Calculated properties

Formula, Space group, System, Method, Remark, Result
La2Ru5Si4, Fmmm, -, r2SCAN, -, DOS within ~0.4 eV of EF 0.314 states/eV per atom
Cu3Au-type TiIr3, -, -, optB88-vdW, -, DOS within ~0.4 eV of EF 0.738 states/eV per atom
L12 NbIr3, -, "Rh substitutional on Ir (RhIr), 1 in 24", PBEsol, -, DOS within ~0.4 eV of EF 0.447 states/eV per atom
AlB3N3As, Pm, "S substitutional on N (SN) (site 3 of 3), 1 in 12", TM, -, DOS within ~0.4 eV of EF 0.182 states/eV per atom
VSnS3Te, P3m1, "neutral S-on-Sn antisite (S_Sn), 24-atom cell", r2SCAN, -, DOS within ~0.4 eV of EF 0.342 states/eV per atom; spin polarization near the Fermi level 72.84 %; total spin moment ms of the cell 4.753 μ_B; maximum spin magnetic moment on a single atom 1.440 μ_B
HfTiGe, P31m, "Ta substitutional on Hf (TaHf), 1 in 9", HSE06, -, DOS within ~0.4 eV of EF 0.366 states/eV per atom
Ta6Nb2CN3, P2/m, "Mo substitutional on Nb (MoNb), 1 in 4", PBEsol, -, DOS within ~0.4 eV of EF 0.387 states/eV per atom
ZrTi2VN4, F222, "neutral Zr vacancy, 32-atom cell", PBEsol, -, DOS within ~0.4 eV of EF 0.433 states/eV per atom; total spin moment ms of the cell 0.000 μ_B; maximum spin magnetic moment on a single atom 0.000 μ_B
CaCu6O8, Fm-3m, "neutral Cu vacancy, 30-atom cell", r2SCAN+D4, -, DOS within ~0.4 eV of EF 0.407 states/eV per atom
BaRh6Ge4, P-6m2, "neutral Rh-on-Ge antisite (9-fold site), 33-atom cell", r2SCAN, -, DOS within ~0.4 eV of EF 0.612 states/eV per atom
CrPt2Al, P4/mmm, "neutral Al-site vacancy (VAl), 32-atom cell", PBEsol, -, DOS within ~0.4 eV of EF 0.673 states/eV per atom; spin polarization near the Fermi level 43.03 %; total spin moment ms of the cell 28.47 μ_B; maximum spin magnetic moment on a single atom 3.151 μ_B
PdAl2, Fm-3m, "Sc substitutional on Al (ScAl), 1 in 16", HSE06, -, DOS within ~0.4 eV of EF 0.347 states/eV per atom
TiTa2V3C3, P3m1, "N substitutional on C (N_C) (site 2 of 3), 8.33% N", HSE06, "doubtful: differences from other cells or methods may come from unequal k-meshes, smearings or other settings", DOS within ~0.4 eV of EF 0.337 states/eV per atom
HfTi4C2N3, C2/m, -, HISS, -, DOS within ~0.4 eV of EF 0.244 states/eV per atom
Pd5Al2, P-1, -, PBEsol, -, DOS within ~0.4 eV of EF 0.406 states/eV per atom
infinite-layer LaNiO2, -, "Cr substitutional on Ni (CrNi), 1 in 8", HSE06, -, DOS within ~0.4 eV of EF 0.074 states/eV per atom; spin polarization near the Fermi level -34.45 %; total spin moment ms of the cell 2.727 μ_B; maximum spin magnetic moment on a single atom 2.955 μ_B
La4SbSe3, Pmmm, "S substitutional on Se (SSe) (site 2 of 2), 1 in 12", LDA, -, DOS within ~0.4 eV of EF 0.501 states/eV per atom
Nb3W3Mo, Cm, "Cr substituting for W (site 1 of 3), 1 in 12", PBEsol, -, DOS within ~0.4 eV of EF 0.613 states/eV per atom
Ba2Ga3Si, P-6m2, "neutral native Ba interstitial (Ba_i), 24-atom cell", PBEsol+D3, -, DOS within ~0.4 eV of EF 0.480 states/eV per atom
Nb2WReSe8, Pmm2, -, r2SCAN+D3(BJ), -, DOS within ~0.4 eV of EF 0.373 states/eV per atom; spin polarization near the Fermi level -23.07 %; maximum spin magnetic moment on a single atom 0.448 μ_B
α-MoB2, P6/mmm, -, PBEsol+SOC, -, DOS within ~0.4 eV of EF 0.499 states/eV per atom
MgLa3Ag4, P4/mmm, "neutral Ag vacancy (13-fold site), 32-atom cell", PBEsol, -, DOS within ~0.4 eV of EF 0.922 states/eV per atom
Pd3NiSe6, R3, -, optB88-vdW, doubtful, DOS within ~0.4 eV of EF 0.520 states/eV per atom
HfIn2, P4/mmm, "Hg substituting for In, 1 in 16", r2SCAN+D3(BJ)-ATM+SOC, -, DOS within ~0.4 eV of EF 0.661 states/eV per atom